Calculated properties

LAK on r2SCAN geometries run on a-In–Ga–Zn–O with cation ratio In:Ga:Zn = 1:1:4, H atom (neighbours Ga at 1.53 Å (which has 3 O); nearest O at 2.46 and 2.48 Å) at interstitial H (charge -1; as H on metal; nearest metals Ga at 1.5 Å, Ga at 2.3 Å, Zn at 2.5 Å, Zn at 3.0 Å and Ga at 3.1 Å) (remark: such values missed their lab check, which had only other elements; a learned potential made the glass; usually not the lowest form at this charge) finished: ²H NMR quadrupolar coupling parameter C_Q = 0.087 MHz, EFG asymmetry parameter η = 0.07
r2SCAN run on a-In–Ga–Zn–O with cation ratio In:Ga:Zn = 4:1:1, O atom (bonded to 4 In; 3.34 Å from the defect) at interstitial H (charge -1; as H on metal; nearest metals In at 1.7 Å, In at 2.1 Å, In at 3.1 Å, Ga at 3.2 Å and Ga at 3.4 Å) (remark: such values missed their lab check; a learned potential made the glass; usually not the lowest form at this charge) finished: oxygen-17 quadrupolar coupling C_Q = 1.45 MHz, EFG asymmetry parameter η = 0.67
r2SCAN+rVV10 run on single Si adatom on θ-TaN(0001), with a full layer of NH in the places of the next N (remark: not checked against measurements; the program warned about an electronic state; the slab's magnetism may be an artefact; an idealized termination) finished: adsorption energy relative to the free atom (negative = bound) = -4.726 eV
r2SCAN-D4//ωB97X-D3(BJ) run on gas-phase dissociative ionization e⁻ + ZnMe(vinyl) → ZnMe⁺ + C2H3 + 2 e⁻ (remark: not checked against measurements) finished: thermodynamic threshold (T = 0 K) = 10.69 eV
CCSD(T)//ωB97X-D3(BJ) run on gas-phase dissociation ZrCpH3 → ZrCpH2 + H (remark: not checked against measurements) finished: dissociation energy at 0 K = 3.11 eV
B3LYP-D4/C-PCM run on the third transition state in the aqueous cleavage of the In-O bond of In(OH)2(H2O)-OZn(OH)(H2O)2 (a cluster model of an oxide of In, Ga, Zn or Sn, such as IGZO or ITO) by HF with H3O⁺, 3 further explicit waters, etchant at 1 mol/L, its parts already together, a path on which the metal first binds the new group; at this point: In-O breaks finished: d(In–O) for the bond to the leaving group = 3.147 Å, modulus of the imaginary frequency ωi = 108 cm⁻¹
optB88-vdW//r2SCAN+rVV10 run on amorphous Al2O3 with 7.2 OH per 100 Å² of surface, Mo(CO)6 adsorbed on a full inhibitor layer of 1,2,4-triazole (bound by triazole + OH* → C2H2N3* + H2O; 2.7 per nm²), in-plane cell area 1.11 nm² (remark: not checked against measurements; one patch of a glass that a learned potential made; the slab has a lower form) finished: non-dissociative adsorption energy (negative if bound) = -0.95 eV
r2SCAN+rVV10 run on Si(100)-(2×1), with one OH and one H on each dimer, and every OH on the same side of the row, reaction O-H* + SiMe3(NMe2) → O-SiMe3* + HNMe2 (SiMe3(NMe2) = (dimethylamino)trimethylsilane), 1.18 nm² cell finished: dTS(H–N) of the bond formed in the reaction = 1.03 Å, dTS(Si–O) of the bond formed in the reaction = 2.25 Å, O–H separation at the saddle point for the bond that breaks = 1.76 Å, Si–N separation at the saddle point for the bond that breaks = 1.92 Å, lower bound on the saddle-point imaginary frequency = 110 cm⁻¹, zero-point energy correction to the transition-state energy relative to the separated reactants = 0.13 eV
PBE0-D3(BJ) on r2SCAN+rVV10 geometries run on a-SiCN:H with 39 at.% H (modeled as Si36N22C28H54), reaction Si-N + NH3 → Si-NH2 + H-N of one molecule with one Si-N bond, at the bond with the lowest-energy activated complex found (remark: barely checked against measurements; the glass is a bond-switching model; probably about 0.2 eV too low, to judge by coupled cluster on molecules) finished: activation energy Ea from the lowest-energy pre-reaction state at the bond = 1.15 eV
r2SCAN+rVV10 run on Cl-covered Ge(111), reaction Si2H6(g) + Cl* → SiH3* + SiH3Cl(g) (exchange with a surface group; the two bonds swap partners) at a surface Ge atom, 1.25 nm² cell (remark: not checked against measurements) finished: reactant adsorption energy (negative if bound) = -0.18 eV, reaction energy ΔE, separated reactants → separated products = -0.76 eV
r2SCAN ΔSCF on r2SCAN+rVV10 geometries run on p(2×1)-O/Mo(110) (0.5 ML, threefold hollow), C atom (in C2H8NSi; bonded to 3 H and N; one of 2 alike) of reacted SiH3(NMe2) (split into C2H8NSi (on Mo and O) and H (on Mo)), surface coverage 0.89 nm⁻² (remark: not checked against measurements; other products may be lower) finished: core-level C 1s binding-energy shift (relative to C bonded to 3 H and N in gaseous SiH3(NMe2), after adding the adsorbate-free surface's work function) = -0.66 eV, initial-state part of the C 1s shift (relative to C bonded to 3 H and N in gaseous SiH3(NMe2), after adding the adsorbate-free surface's work function) = 1.40 eV, final-state (screening) part of the C 1s shift (relative to C bonded to 3 H and N in gaseous SiH3(NMe2), after adding the adsorbate-free surface's work function) = -2.06 eV
HSE06 on r2SCAN geometries run on a-InZnO (In:Zn = 5:1), O atom (bonded to 3 In and 1 Zn; to 2 In and 1 Zn without the defect; 3.00 Å from the defect) at interstitial H (charge -1; as a hydroxyl; nearest metals In at 2.4 Å, In at 2.7 Å, In at 2.7 Å, In at 2.7 Å and In at 2.8 Å) (remark: such values missed their lab check; a learned potential made the glass; it may ionize in a larger cell; metals trap two of the electrons, and in HSE06 such forms are almost never as stable as charge +1) finished: oxygen-17 quadrupolar coupling C_Q = -3.27 MHz
ωB97M-V//ωB97X-D3(BJ) run on gas-phase dissociation SnMeCl3⁺ → SnMeCl2⁺ + Cl (remark: not checked against measurements) finished: ΔE of dissociation at 0 K = 1.11 eV
r2SCAN+rVV10 + transition-state theory with a kT/h prefactor run on Si dangling bond with back-bonds to two Si and one Ge near the interface between the HfO2/SiO2 bilayer and Si0.5Ge0.5(001) pseudomorphic to Si, 0.5 Å into the Si0.5Ge0.5 from interface 1, the upper (001) face of Si0.5Ge0.5 against SiO2, total charge 0, reaction: Si• + H2 → Si-H + H (remark: one path at one site in one model; the bonds that change differ from those named; the released atom ends up bonded, not free; the same calculation in HSE06 missed its lab check) finished: order of magnitude, log10(k/s⁻¹), of the forward rate with zero-point vibrational energy correction at 125 °C = -3.6, order of magnitude, log10(k/s⁻¹), of the forward rate with zero-point vibrational energy correction at 400 °C = 3.4, log10 k_−1 (k_−1 in s⁻¹, reverse step, ZPE-corrected) at 125 °C = -0.6, log10 k_−1 (k_−1 in s⁻¹, reverse step, ZPE-corrected) at 400 °C = 5.1
r2SCAN+rVV10 run on AlMe2Cl adsorbed on β-Si3N4(10-10) with 4.5 NH2 and 4.5 NH per nm², molecular adsorbate, areal density 0.76 nm⁻² finished: deformation energy of the substrate = 0.49 eV, adsorbate preparation energy = 0.63 eV, E_int between the deformed adsorbate and surface = -3.09 eV, nonlocal dispersion contribution to the adsorption energy = -0.35 eV
r2SCAN+rVV10 run on m-HfO2 (110) slab in vacuum (P21/c, 8 cation layers), 3 NH3 adsorbed on each surface per 38 Å² cell (remark: the same calculation in HSE06 missed its lab check; some molecules are loosely bound and turn easily; sensitive to the arrangement of H; the k-mesh can miss a band edge) finished: ionisation potential from the bulk valence band maximum averaged over the two faces = 5.49 eV
PBE0-D3(BJ)/SMD//B3LYP-D4 run on aqueous SiF3-OSi(OH)3 + NH2O⁻ reaction (Si–O cleavage, SiO2 cluster model), 3 additional explicit water molecules, 1 M etchant, associative mechanism (remark: this method missed its lab check; in ωB97M-V/SMD it lies below a neighboring minimum, so is no barrier from that side) finished: ΔG of TS2 vs. separated reactants (Si–O formation, 25 °C) = -55.1 kJ/mol, relative Gibbs energy of the third transition state (hydrogen transfer, 25 °C, separated reactants = 0) = -60.5 kJ/mol
PBEsol run on hydroxylated m-ZrO2(-111) surface at a bridging OH coverage of 4.5 nm⁻², band of the bend of OH bonded to two Zr (the higher in wavenumber of 2 such; 5 modes per cell) at the reacting site before the step O-H* + HfCl4 → O-HfCl3* + HCl, 1.3 nm² per periodic cell (remark: such values missed their lab check in r2SCAN+rVV10) finished: intensity-weighted average harmonic wavenumber = 763 cm⁻¹
RPBE ΔSCF on r2SCAN+rVV10 geometries run on bare TiN(100), surface Ti atom (bonded to 5 N, and to O of the adsorbate; 0.1 Å below the adsorbate-free surface's top heavy atom) beside intact adsorbed iPrOH, coverage 0.86 per nm² (remark: its lab check passed, but had no case like this) finished: ΔBE(Ti 2p3/2) vs. the substrate peak = 0.13 eV
r2SCAN on an unrelaxed geometry taken from a crystal run on gaseous Cu(C5H2F7N2)2 (C5H2F7N2 has SMILES N=C(C(F)=C([NH-])C(F)(F)F)C(F)(F)F), from the crystal with space group P-1, 4 formula units per primitive cell finished: energy of the S = 3/2 state relative to the S = 1/2 state = 187 kJ/mol
PBEsol run on perovskite BaTiO3 with 1 Ca substituting for Ti and 1 O vacancy per 8 formula units, most stable configuration found, fully relaxed, P1 symmetry, pseudocubic a ≤ b ≤ c (remark: the same calculation in r2SCAN+rVV10 missed its lab check; a lower form of the perovskite cell exists; functionals give different space groups; the cell is polar, so this may be a frozen ferroelectric's response) finished: soft-mode frequency (E ∥ a) = 43 cm⁻¹, soft phonon frequency for polarization along b = 119 cm⁻¹, soft TO mode frequency for E ∥ c = 143 cm⁻¹, relative weight of the soft mode in the phonon part of the permittivity (E ∥ a) = 0.43, soft-mode share of the b-axis lattice permittivity = 0.11, proportion of the ionic dielectric response along c arising from the soft phonon = 0.12
r2SCAN run on Mo3Si in #223, one F atom captured by the Si monovacancy, F coordinated by 5 Mo (remark: not checked against measurements) finished: binding energy Eb between the vacancy and the F interstitial (zero-point vibrations omitted, positive if binding is favourable) = 3.17 eV, interstitial F–vacancy binding energy including zero-point energy (positive = attractive) = 3.20 eV
transition-state theory on PBE0-D3(BJ) run on the gas-phase reaction AlH2(NiPr2) → AlH + HNiPr2 (remark: not checked against measurements) finished: log10 k∞ (s⁻¹) at 200 °C = -15.5, log10 k∞ (s⁻¹) at 300 °C = -10.4, log10 k∞ (s⁻¹) at 400 °C = -6.9
DD-RSH-CAM run on ZnInGaO4 in R3m, Y on In's site (remark: the carriers may be the host's own; a charge may not be stable) finished: most positive stable charge state = 2 e